Simulation summary

DFT-PBEsol gives CaCu5-type LaCo5 (-0.5% [1-100] uniaxial strain) an average Poisson strain of 0.184 %.
DFT-PBEsol predicts that WMoO6 (No. 103) (+1.5% [001] uniaxial strain) has an average Poisson strain of -0.225 %.
DFT-PBEsol gives wurtzite InN (P63mc) (-1% uniaxial strain along [0001]) an average Poisson strain of 0.286 %.
DFT-PBE predicts that W2Mo3N5 (No. 187) (+2.4% [0001] uniaxial strain) has an average Poisson strain of -0.619 %.